Computed values

- SnZnSeTe [P3m1]: DFT (PBE) enthalpy of formation -0.33 eV/atom
- TaNbC₂ [P4/mmm]: DFT-LDA (remark: doubtful: it includes the strain energy of another functional's geometry) enthalpy of formation -0.66 eV/atom
- Li₂SbAsO₆ [R-3], ordering with R-3 symmetry, 0% of pairs unlike: DFT (PBEsol) enthalpy of formation -1.64 eV/atom
- PdSiC [F-43m]: PET-OMat-S (machine-learned potential) enthalpy of formation 1.11 eV/atom
- Ge₂SnN₄ [Pm]: PET-OMat-S (machine-learned potential) enthalpy of formation 0.09 eV/atom
- WTaS₃Se [P3m1]: PBE+D3(BJ) enthalpy of formation -0.93 eV/atom
- HfZrTi2Si4 [Pmmm]: PET-MAD-S 1.6 (machine-learned potential) enthalpy of formation -0.48 eV/atom
- Ti2Nb3VN6 [Cm]: PET-OMat-S (machine-learned potential) enthalpy of formation -1.23 eV/atom
- MnNiF₄ [Cmmm]: DFT (PBEsol) enthalpy of formation -1.98 eV/atom
- Mo₂S₃Te [P-3m1], ordering with P3m1 symmetry, 5% of pairs unlike: rev-vdW-DF2 enthalpy of formation -0.79 eV/atom
- Co₄MgGe [P-6m2]: DFT (PBE) enthalpy of formation 0.14 eV/atom
- Mo₃RuNi₂Si₃ [P3m1]: WC (remark: doubtful: it includes the strain energy of another functional's geometry) enthalpy of formation -0.05 eV/atom
- CrNbVN3 [P-62c]: LAK (remark: doubtful: it includes the strain energy of another functional's geometry) enthalpy of formation -0.93 eV/atom
- LaLuSi₂O₇ [C2]: DFT (PBE) (remark: doubtful: it includes the strain energy of another functional's geometry) enthalpy of formation -3.21 eV/atom
- GaPSe3 [R-3]: DFT-LDA (remark: doubtful: it includes the strain energy of another functional's geometry) enthalpy of formation -0.14 eV/atom
- Bi₂AuAlSe₅ [P3m1]: DFT (PBEsol) (remark: doubtful: it includes the strain energy of another functional's geometry) enthalpy of formation -0.33 eV/atom